Simulation summary

crystal; symmetry; case; theory; remark; net μ_spin per cell [μ_B]; largest atomic spin magnetic moment [μ_B]
AlGaS3; R32, no. 155; neutral V(Al) center, supercell of 70 atoms; LDA; doubtful: the moment doesn't fit the electron count, so bands are partly filled on this k-mesh; 1.595; 0.244
AgAlTe2; I-42d; Ru substituting for Ag, 10% Ru; PBEsol; -; 3; 1.693
Ba5CrN5; C2/m, no. 12; Cs(Ba) center (site 2 of 4), substitution level 1/20; PBEsol; -; 1; 0.033
Ag2K2S4Zr; C2, no. 5; neutral Zr(Ag) center (site 1 of 2), supercell of 36 atoms; PBEsol; -; 1; 0.207